Task: estimate the DD-RSH-CAM result for Sb_Al in AlN.
Answer: nearest-neighbour Sb–N distance, charge state -2 2.13 Å, Sb displacement from the ideal lattice site, charge state -2 0.40 Å, nearest-neighbour Sb–N distance, charge state -4 2.32 Å and Sb displacement from the ideal lattice site, charge state -4 0.53 Å

Task: estimate the r2SCAN result for Sb on Sc's site in ScAl7N8 (Cm) (an ordered alloy) (remark: this charge state isn't settled).
Answer: nearest-neighbour Sb–N distance, charge state -2 2.12 Å and Sb displacement from the ideal lattice site, charge state -2 0.44 Å

Q: What does HSE06 give for Sb_Si in β-Si3N4 (P63/m, No. 176)?
A: The nearest-neighbour Sb–N distance, charge state +1 is 1.92 Å, the Sb displacement from the ideal lattice site, charge state +1 is 0.09 Å, the nearest-neighbour Sb–N distance, charge state -1 is 2.03 Å, the Sb displacement from the ideal lattice site, charge state -1 is 1.68 Å, the nearest-neighbour Sb–N distance, charge state -3 is 2.10 Å and the Sb displacement from the ideal lattice site, charge state -3 is 1.95 Å.

Task: estimate the HSE06 result for Sb_B in h-BN.
Answer: nearest-neighbour Sb–N distance, charge state +2 1.87 Å, Sb displacement from the ideal lattice site, charge state +2 1.07 Å, nearest-neighbour Sb–N distance, charge state +1 1.92 Å, Sb displacement from the ideal lattice site, charge state +1 0.93 Å, nearest-neighbour Sb–N distance, charge state 0 1.96 Å and Sb displacement from the ideal lattice site, charge state 0 0.83 Å